Computed values

| Formula | Symmetry | System | Functional | Remark | Result | experimental value |
|---|---|---|---|---|---|---|
| CaScAl₃O₇ | No. 2 | carriers: electrons | HSE06 hybrid DFT | - | electron mass in HSE06, in the lightest direction 0.46 mₑ; electron mass in HSE06, in the heaviest direction 0.53 mₑ; assured density-of-states mass of the electrons in HSE06 0.48 mₑ; complexity factor of the electrons in HSE06 1; assured complexity factor of the electrons in HSE06 1; least vertical distance from the electrons' band to the next, near its edge, in HSE06 1.16 eV | - |
| ordered WTe₁.₅Se₀.₅ | No. 6 | - | HSE06 hybrid DFT | - | calculated band gap 0.0 eV | - |
| Y15Zr2N19 | P4/mmm | - | r2SCAN meta-GGA | - | density 5.61 g/cm³; energy above competing phases 56 meV/atom; cohesive energy 6.38 eV/atom; states at Fermi level 0.15 per eV per atom | - |
| Zr2Be4H3 | P6/mmm | (20-21) surface | r2SCAN meta-GGA | - | surface energy 1.8 J/m2 | - |
| Sn3O2F2 | C2/c | - | r2SCAN+rVV10 | - | bulk modulus 28 GPa | - |
| PrPd₃Be₂ | No. 62 | - | r2SCAN meta-GGA | 4f moments left out | magnetic moment 0.0 μB/atom | - |
| Ni6Cr2O9 | P-31m | - | HSE06 hybrid DFT | - | calculated band gap 4.5 eV | - |
| Rb₂CeO₃ | No. 12 | - | r2SCAN meta-GGA | - | density 5.18 g/cm³; energy above competing phases -80 meV/atom; cohesive energy 4.90 eV/atom | Rb2CeO3 (high-temperature, α-NaFeO2 type, R-3m): density 4.94 g/cm³ (powder) |